DFT results

When C16H14O6Zn (P2_1) is calculated with r²SCAN+rVV10, the exfoliation energy without layer relaxation is 27.3 meV/Å², the d_interlayer (bulk) is 5.32 angstrom and the closest interlayer contact distance is 1.66 angstrom.
We ran r²SCAN+rVV10 on KMgPO4·6H2O (Pmn21) and found that its exfoliation energy without layer relaxation is 212.0 meV/Å², its d_interlayer (bulk) is 6.10 angstrom and its closest interlayer contact distance is 1.58 angstrom.
We ran r²SCAN+rVV10 on Ca6AuN (C2/m) and found that its exfoliation energy without layer relaxation is 67.6 meV/Å², its d_interlayer (bulk) is 5.66 angstrom and its closest interlayer contact distance is 3.97 angstrom.
We ran r²SCAN+rVV10 on C7H7MgNO6 (C2/c) and found that its exfoliation energy without layer relaxation is 42.5 meV/Å², its d_interlayer (bulk) is 3.38 angstrom and its closest interlayer contact distance is 1.72 angstrom.
We ran r²SCAN+rVV10 on C10H14N3NaO5S (P-1) and found that its exfoliation energy without layer relaxation is 30.1 meV/Å², its d_interlayer (bulk) is 5.34 angstrom and its closest interlayer contact distance is 1.81 angstrom.
When Mn4SiO4(TeO3)Br2 (P2_1/m) is calculated with r²SCAN+U+rVV10, the exfoliation energy without layer relaxation is 57.9 meV/Å², the d_interlayer (bulk) is 12.76 angstrom and the closest interlayer contact distance is 3.10 angstrom.
When C15H10KNO5 (P2_1) is calculated with r²SCAN+rVV10, the exfoliation energy without layer relaxation is 45.9 meV/Å², the d_interlayer (bulk) is 10.93 angstrom and the closest interlayer contact distance is 2.14 angstrom.
We ran r²SCAN+rVV10 on AgH4Te (C2/m) and found that its exfoliation energy without layer relaxation is 10.7 meV/Å², its d_interlayer (bulk) is 6.78 angstrom and its closest interlayer contact distance is 2.46 angstrom.
When Cu2Se3O6 (P-1) is calculated with r²SCAN+rVV10, the exfoliation energy without layer relaxation is 24.2 meV/Å², the d_interlayer (bulk) is 6.13 angstrom and the closest interlayer contact distance is 2.78 angstrom.
When In(NH3)F3 (Aem2) is calculated with r²SCAN+rVV10, the exfoliation energy without layer relaxation is 188.3 meV/Å², the d_interlayer (bulk) is 4.86 angstrom and the closest interlayer contact distance is 1.88 angstrom.
When Sn5S2I6 (C2/m) is calculated with r²SCAN+rVV10, the exfoliation energy without layer relaxation is 25.9 meV/Å², the d_interlayer (bulk) is 6.67 angstrom and the closest interlayer contact distance is 3.71 angstrom.
When In2SnSe3 (P2_1/m) is calculated with r²SCAN+rVV10, the exfoliation energy without layer relaxation is 33.5 meV/Å², the d_interlayer (bulk) is 6.51 angstrom and the closest interlayer contact distance is 3.43 angstrom.